Computed values

| crystal | symmetry | system | functional | remark | result |
|---|---|---|---|---|---|
| NbW2S5Se | - | sheet | rev-vdW-DF2 | - | density of states within about 0.2 eV of the Fermi level 0.344 states/eV per atom |
| ZnSiN2 | R-3m, No. 166 | - | PET-OMat-S (machine-learned potential) | - | energy of formation -0.37 eV/atom |
| Mo2Ta | Fmmm, No. 69 | - | PET-MAD-S 1.6 (machine-learned potential) | - | volume 16.4 Å³/atom |
| PtNbTe4 | P2/m, No. 10 | - | r²SCAN+D3(BJ) | - | calculated band gap 0.00 eV |
| rhombohedral V2O3 | - | - | DFT-LDA | doubtful | density of states within about 0.2 eV of the Fermi level 0.408 states/eV per atom; spin polarisation near the Fermi level 6.77 % |
| Hg2Cd4SeTe5 | P3m1, No. 156 | - | MACE-MPA-0 (machine-learned potential) | - | shear modulus (Hill average) 12.57 GPa; Young's modulus (Hill average) 33.63 GPa; elastic constant C11 55.97 GPa; elastic constant C12 26.15 GPa; elastic constant C13 21.55 GPa; elastic constant C33 60.81 GPa |
| HfZrNb2O8 | C222 | - | DFT (PBE) | doubtful | density of states within about 0.4 eV of the Fermi level 0.507 states/eV per atom |
| Co9TiTa2 | P-3m1, No. 164 | - | SevenNet-l3i5 (machine-learned potential) | - | volume 12.0 Å³/atom |
| PbB2SnO6 | R-3 | - | SevenNet-0 (machine-learned potential) | without LO-TO splitting | top optical phonon 1145 cm-1 |
| ScGe2NbO6 | Amm2, No. 38 | biaxial ε∥ = -3%, (001) plane | GLLB-SC | - | calculated band gap 4.61 eV |
| In3GaTeSe3 | Cm | - | optB86b-vdW | doubtful: the gap is so narrow that the bands may be inverted | mean electron mass 0.06 m_e |
| Ni2Pt3Fe5 | P4/mmm, No. 123 | - | AM05 | doubtful: it includes the strain energy of another functional's geometry | energy of formation -0.11 eV/atom |